DFT results

- MoO2Cl* → MoOCl* + O* on Mo(321): harmonic transition-state theory on RPBE//rev-vdW-DF2 log₁₀ of the forward rate constant kf (s⁻¹) at 200 °C 9.3, log₁₀ of the forward rate constant kf (s⁻¹) at 300 °C 9.9, log₁₀ of the forward rate constant kf (s⁻¹) at 400 °C 10.3, log10 kb (s⁻¹ per site, unit coverages) at 300 °C 4.8
- scission of surface-bound CCHCHCHC into surface-bound CHCHCHC and a carbon adatom on Ru(0001): harmonic transition-state theory on r²SCAN+rVV10//rev-vdW-DF2 (remark: the same calculation in rev-vdW-DF2 missed its lab check on barriers) log₁₀ of the forward rate constant kf (s⁻¹) at 200 °C -4.7, log₁₀ of the forward rate constant kf (s⁻¹) at 300 °C -1.6, log₁₀ of the forward rate constant kf (s⁻¹) at 400 °C 0.6, log10 kb (s⁻¹ per site, unit coverages) at 300 °C -0.6
- the reaction cyclo[CH(O)CHCHCHCHCH]* → C6H6* + O* on Rh(111): harmonic transition-state theory on RPBE//rev-vdW-DF2 log₁₀ of the forward rate constant kf (s⁻¹) at 200 °C 4.8, log₁₀ of the forward rate constant kf (s⁻¹) at 300 °C 6.2, log₁₀ of the forward rate constant kf (s⁻¹) at 400 °C 7.2, log10 kb (s⁻¹ per site, unit coverages) at 300 °C -2.2